First-principles data

Formula  Symmetry  Case  Method  Remark  Result
α-cristobalite SiO2(101) slab terminated with chlorine at 4.9 atoms/nm²  -  reaction aniline → NHPh* + H* (by N-H scission, opening one of the surface's Si-O bonds), at a gas pressure of 10 Pa, in a 1.63 nm² simulation cell  transition-state theory on optB88-vdW//r2SCAN+rVV10  r2SCAN+rVV10 missed its lab check on sticking probabilities; with estimated vibrations  log10 k_fwd (k_fwd in s⁻¹, adsorbed reactant) at 250 °C -5.5
an isolated pair of neutral Xe atoms  -  lowest electronic state found, head-on collision, by centre-of-mass energy  scalar-relativistic r2SCAN  this method missed its lab check on noble gases' repulsion below 80 eV  closest-approach distance at 1 eV 3.010 Å; closest-approach distance at 3 eV 2.640 Å; closest-approach distance at 10 eV 2.208 Å; closest-approach distance at 30 eV 1.802 Å; closest-approach distance at 100 eV 1.377 Å; closest-approach distance at 300 eV 1.047 Å
gas-phase reaction Ru(thd)2(CO)2 + H2 → RuH(thd)(CO)2 + Hthd  -  thd: 2,2,6,6-tetramethyl-3,5-heptanedionato  transition-state theory on r2SCAN-D4//PBE0-D3(BJ)  not checked against measurements; oxidative addition wasn't searched  log10 of the rate per molecule in s⁻¹ at a co-reactant partial pressure of 100 Pa and 200 °C -13.0; log10 of the rate per molecule in s⁻¹ at a co-reactant partial pressure of 100 Pa and 300 °C -9.9; log10 of the rate per molecule in s⁻¹ at a co-reactant partial pressure of 100 Pa and 400 °C -7.7
Al(111) slab with a single As-for-Al substitution at 2.4 Å depth  -  -  RPBE on rescaled rev-vdW-DF2 geometries  the same calculation in rev-vdW-DF2 missed its lab check on pure metals  energy change on replacing one aluminum atom with arsenic drawn from gaseous AsH3 less 3/2 H2, the removed atom going to solid aluminum 0.08 eV; segregation energy relative to the equivalent site 4.7 Å below the surface (negative if this site is favored) -0.08 eV
Hf2Ni3Si4  Cmce, #64  r2SCAN-optimized geometry with lattice parameters a < c < b  r2SCAN + SOC  -  ballistic conductance per unit area across the (001) plane 0.380 ×10¹⁵ S/m²; ballistic conductance per unit area across the (100) plane 0.448 ×10¹⁵ S/m²; ballistic conductance per unit area across the (010) plane 0.239 ×10¹⁵ S/m²; ballistic conductance per unit area across the (110) plane 0.436 ×10¹⁵ S/m²; ballistic conductance per unit area across the (101) plane 0.426 ×10¹⁵ S/m²; ballistic conductance per unit area across the (011) plane 0.361 ×10¹⁵ S/m²
bare CoSi2(111), ending in a Si-Co-Si trilayer  -  reaction H2 → H* + H*, 1.10 nm² cell, gas at 10 Pa  transition-state theory on r2SCAN+rVV10  this method missed its lab check on barriers  Arrhenius activation energy Ea with the adsorbed state as initial state, T = 250 °C 0.33 eV; lg(A/s⁻¹) for the forward reaction of the adsorbed reactant, T = 250 °C 11.0; log10 k_fwd (k_fwd in s⁻¹, adsorbed reactant) at 250 °C 7.8; log10 of the rate constant of the reverse reaction in s⁻¹ at 250 °C 5.0; log10 of the reaction probability at 250 °C -3.6
a-Si4O5N2  -  one He atom, saddle point at the diffusion bottleneck in one simulation cell, ring of 7 Si + 1 N + 6 O, center 1.94 Å from the nearest unperturbed host atom, closest contact d(He–O) = 2.20 Å  r2SCAN+rVV10  a learned potential made the glass  Bader charge on He -0.03 e; displacement of the most displaced atom of the amorphous host 0.27 Å; E_strain (glass) 0.14 eV
pair of neutral F and Ca atoms in vacuum  -  most stable electronic state found, E = 0 for the dissociated atoms  scalar-relativistic MP2  not checked against measurements  two-body interaction energy at 1.5 Å separation -2.166 eV; two-body interaction energy at 1.6 Å separation -3.926 eV